Crystal & Case & Method & Remark & Result \\
\hline
a free-standing (111) film of 3 cation layers cut from polar orthorhombic (Pca21) HfO2 & polar axis c, with 4 H2O taken up on each face and 1 × (H⁺ taken off on the positive face and H⁺ added on the negative face) per 45 Å² cell & one-shot HSE06 on r2SCAN+rVV10 orbitals and geometries & not checked against measurements; some molecules are loosely bound and turn easily; sensitive to the arrangement of H; the k-mesh can miss a band edge & ionisation energy (polarization's positive face) 6.95 eV; ionisation energy (polarization's negative face) 6.08 eV \\
T-phase (P42/nmc) ZrO2 (100) film with 8 layers of metal ions and vacuum on both sides & Miller indices referred to a 3.6 × 3.6 × 5.2 Å cell, NH substituted for O, 3 per 37 Å² surface cell on each side & HSE06 on r2SCAN+rVV10 geometries & this method missed its lab check; it may have no barrier to the lower form; sensitive to the arrangement of H; only metastable; the k-mesh can miss a band edge & ionisation energy (from the bulk band edge, face with the higher vacuum level) 6.30 eV; ionisation energy (from the bulk band edge, face with the lower vacuum level) 6.22 eV \\
a free-standing (001) film of 10 cation layers cut from rutile (P42/mnm) TiO2 & 2×2 cell, with 8 H2O taken up on each face per 84 Å² cell & one-shot HSE06 on r2SCAN+rVV10 orbitals and geometries & this method missed its lab check; sensitive to the arrangement of H; the k-mesh can miss a band edge & ionisation energy (from the bulk band edge, mean of both faces) 6.77 eV \\
free-standing Hf0.5Zr0.5O2 slab (parent phase: monoclinic P21/c, orientation: (100), cation layers: 6) & alternating Hf/Zr layers, coverage of 1 NH3 per 27 Å² surface cell on each side & r2SCAN+rVV10 & not checked against measurements; sensitive to the arrangement of H; the k-mesh can miss a band edge & ionisation energy (mean of both faces) 5.50 eV; electron affinity (mean of both faces) 1.51 eV; computed band gap (counting any surface states) 4.00 eV \\